First-principles data

compound; symmetry; system; theory; remark; result
rhombohedral Sc₂RuFeO₆; R3; -; PET-OMat-S (machine-learned potential); -; lowest optical-branch frequency at the BZ center (negative for an imaginary mode) 171.1 cm-1
SiGe; Pmm2; +2.4% biaxial strain in the (001) plane; PET-OMat-S (machine-learned potential); -; lowest optical-branch frequency at the BZ center (negative for an imaginary mode) 97.86 cm-1
WO3; Pm-3m; +1% biaxial strain in the (001) plane; PBEsol; doubtful; lowest optical-branch frequency at the BZ center (negative for an imaginary mode) -334.5 cm-1
delta′-NbN; P6₃/mmc; -; PBE; -; lowest optical-branch frequency at the BZ center (negative for an imaginary mode) 169.4 cm-1
SrIn2P2; P63/mmc; -; PBEsol; -; lowest optical-branch frequency at the BZ center (negative for an imaginary mode) 34.89 cm-1
Ge2Y2Te5; P-3m1; +0.75% biaxial strain in the (0001) plane; rVV10; -; lowest optical-branch frequency at the BZ center (negative for an imaginary mode) -51.44 cm-1
orthorhombic LiGaAsCl; I2₁2₁2₁; -1% equibiaxial strain in (010); PET-MAD-S 1.6+D3(BJ) (machine-learned potential); -; lowest optical-branch frequency at the BZ center (negative for an imaginary mode) 84.79 cm-1
ZrSiC2; R3m; -; PBE; -; lowest optical-branch frequency at the BZ center (negative for an imaginary mode) 135.7 cm-1
MgZnZr4O10; Amm2; -; SevenNet-0 (machine-learned potential); -; lowest optical-branch frequency at the BZ center (negative for an imaginary mode) 65.52 cm-1
alpha-Ti; P6₃/mmc; +1.6% equibiaxial strain in (0001); GFN1-xTB (tight binding); -; lowest optical-branch frequency at the BZ center (negative for an imaginary mode) 154.6 cm-1
tetragonal ordered W₀.₅Mo₀.₅O₃; P4mm; -; PET-OMAD-S (machine-learned potential); -; lowest optical-branch frequency at the BZ center (negative for an imaginary mode) -164.9 cm-1
orthorhombic ordered Sn₀.₅Ge₀.₂₅Si₀.₂₅O₂; Cmm2; (010) in-plane biaxial strain of +3%, no out-of-plane cell relaxation; rigid-ion Morse (force field); -; lowest optical-branch frequency at the BZ center (negative for an imaginary mode) -73.37 cm-1
ZrS₂; -; sheet, using the TiS₂ cell parameters; PET-OMat-S (machine-learned potential); -; lowest optical-branch frequency at the BZ center (negative for an imaginary mode) 125.3 cm-1
beta-Zr₂N₂S; -; under uniaxial strain of -3% in the [11̄00] direction; r2SCAN; -; "lowest optical-branch frequency at the BZ center (negative for an imaginary mode) 65.85 cm-1; mean electronic dielectric constant ε∞ 8.637; long-wavelength index of refraction (isotropic average) 2.939"
tetragonal Ba₂ZrSnO₆; P4/mmm; -; PBEsol; -; lowest optical-branch frequency at the BZ center (negative for an imaginary mode) 87.06 cm-1
orthorhombic Ca₃PSb; Pmm2; -2.25% equibiaxial strain in (010); PET-MAD-S 1.6 (machine-learned potential); -; lowest optical-branch frequency at the BZ center (negative for an imaginary mode) 78.40 cm-1